Calculated properties

scalar-relativistic r²SCAN predicts that a homonuclear pair of neutral zinc atoms in isolation (lowest-energy state found, ratio of the interatomic potential to the unscreened nuclear repulsion) (remark: not checked against measurements) has an interatomic screening function at 0.25 Å separation of 0.180, an interatomic screening function at 0.3 Å separation of 0.141, an interatomic screening function at 0.35 Å separation of 0.111, an interatomic screening function at 0.4 Å separation of 0.0853, an interatomic screening function at 0.45 Å separation of 0.0667 and an interatomic screening function at 0.5 Å separation of 0.0533. ωB97M-V//ωB97X-D3(BJ) gives the gas-phase ligand exchange Co(CH2CHCH2)(CO)3 + SiH3N(CH3)2 → Co(N(CH3)2)(CO)3 + SiH3CH2CHCH2 (remark: not checked against measurements; a ground state's spin is unsure) a H(products) − H(reactants) at 298 K of 102.8 kJ mol⁻¹, a molar Gibbs energy change on reaction at 100 °C and a pressure of 1 bar of 83.5 kJ mol⁻¹, a molar Gibbs energy change on reaction at 200 °C and a pressure of 1 bar of 79.0 kJ mol⁻¹, a molar Gibbs energy change on reaction at 300 °C and a pressure of 1 bar of 74.4 kJ mol⁻¹ and a molar Gibbs energy change on reaction at 400 °C and a pressure of 1 bar of 70.0 kJ mol⁻¹. LAK on r²SCAN geometries gives an O atom (bonded to 3 In; 2.97 Å from the defect) at interstitial H (charge -1; as a hydroxyl; nearest metals Zn at 2.3 Å, In at 2.6 Å, In at 2.8 Å, Zn at 2.9 Å and In at 2.9 Å) in amorphous phase of In-Ga-Zn-O with 5:1:6 cation stoichiometry (remark: such values missed their lab check; a learned potential made the glass; it may ionize in a larger cell; metals trap two of the electrons, and in HSE06 such forms are almost never as stable as charge +1) a ¹⁷O QCC (C_Q) of 2.96 MHz. HSE06 gives a vacancy of Pd in free-standing monolayer PdSe2 (pentagonal) (remark: may be a broken-symmetry spin state; such sites, shapes and spins missed their lab check) a spin magnetic moment per supercell, charge state +1 of 1 Bohr magnetons and a spin magnetic moment per supercell, charge state 0 of 0.0 Bohr magnetons. transition-state theory on r²SCAN+rVV10 predicts that the reaction [C5H7O2]* + Mo(PhEt)2 → [C5H7O2]Mo(PhEt)* + PhEt (Mo(PhEt)2 = bis(ethylbenzene)molybdenum) at a full inhibitor layer of acetylacetone (enol) (bound by Hacac + OH* → C5H7O2* + H2O; 3.6 per nm²) on amorphous Al2O3 film surface with an areal OH density of 7.2/nm² (at a gas pressure of 10 Pa, in a 1.11 nm² simulation cell) (remark: not checked against measurements; crowded by its periodic images; from a constrained structure, not a true saddle; one patch of a glass that a learned potential made; the slab has a lower form; the top may be a constrained point on the way into the layer; the true top may be higher; with estimated vibrations) has an Arrhenius activation energy for reaction from the adsorbed state (250 °C) of 2.45 eV, a log10 of the forward prefactor in s⁻¹ at 250 °C, with the adsorbed state as the initial state of 12.2 and a log10[k(250 °C)/s⁻¹] for the adsorbed precursor state reacting of -11.4. PBEsol in Quantum ESPRESSO on r²SCAN+rVV10 geometries predicts that a freestanding (010) film of orthorhombic TiO2 (brookite, space group Pbca) with a thickness of 8 cation layers (9.2 x 5.4 x 5.1 Å reference cell for hkl, uncovered surfaces) (remark: not checked against measurements) has a surface energy (mean of both faces) of 0.98 J/m2. r2SCAN predicts that a free-standing 0.84 nm thick (111) film of PtAl (P213) (12 atomic layers, unlike faces with the top one Pt-terminated and cut 0.87 Å above the next Al layer) (remark: this method missed its lab check on elements' work functions) has an average work function of the top and bottom surfaces of 4.71 eV. LAK on r²SCAN geometries gives an O atom (bonded to 2 In and 2 Zn at 1.89 to 2.15 Å) in amorphous In-Zn oxide (In:Zn = 1:1) (defect-free, quenched sample 4) (remark: such values missed their lab check; a learned potential made the glass) a ¹⁷O QCC (C_Q) of 1.41 MHz.